First-principles data

Q: What does r²SCAN give for the Mg-Zn-Ga compound Mg2ZnGa3 in Cm, no. 8?
A: The C44 is 15.7 GPa, the C55 is 33.1 GPa, the C66 is 32.1 GPa, the C15 is 14.5 GPa, the C25 is 12.0 GPa and the C35 is -11.9 GPa.

Task: estimate the r²SCAN result for the nickel palladium silicide Ni7PdSi8 in P-1, no. 2.
Answer: C44 125 GPa, C55 114 GPa, C66 80.5 GPa, C14 -0.1 GPa, C15 0.0 GPa and C16 13.4 GPa

Task: estimate the r²SCAN result for MgGa4 in Imma.
Answer: C11 81.8 GPa, C12 45.2 GPa, C13 50.4 GPa, C22 90.3 GPa, C23 51.0 GPa and C33 61.7 GPa

Task: estimate the r²SCAN result for the Ti-Ni-Al compound TiNiAl in P-62m, no. 189.
Answer: C11 263 GPa, C12 89.3 GPa, C13 133 GPa, C33 180 GPa and C44 115 GPa